HfTa2N [#129] by G0W0@r2SCAN => G0W0 electron lifetime at 2 eV 6.3 fs, G0W0 electron inelastic mean free path at 2 eV 3.3 nm, G0W0 electron inelastic mean free path at 5 eV 0.7 nm, G0W0 hole lifetime at 2 eV 3.8 fs, G0W0 hole inelastic mean free path at 2 eV 1.14 nm
Sc3SiC [#221] by G0W0@r2SCAN => G0W0 electron lifetime at 2 eV 3.7 fs, G0W0 electron inelastic mean free path at 2 eV 1.0 nm, G0W0 electron inelastic mean free path at 5 eV 0.3 nm, G0W0 hole lifetime at 2 eV 11.0 fs, G0W0 hole inelastic mean free path at 2 eV 2.6 nm
B2 YRh by G0W0@r2SCAN => G0W0 electron lifetime at 2 eV 8.73 fs, G0W0 electron inelastic mean free path at 2 eV 4.1 nm, G0W0 electron inelastic mean free path at 5 eV 1.3 nm, G0W0 hole lifetime at 2 eV 9.9 fs, G0W0 hole inelastic mean free path at 2 eV 2.8 nm
SrAlGe [#187] by G0W0@r2SCAN => G0W0 electron lifetime at 2 eV 4.6 fs, G0W0 electron inelastic mean free path at 2 eV 3.8 nm, G0W0 electron inelastic mean free path at 5 eV 1.0 nm, G0W0 hole lifetime at 2 eV 6.2 fs, G0W0 hole inelastic mean free path at 2 eV 2.5 nm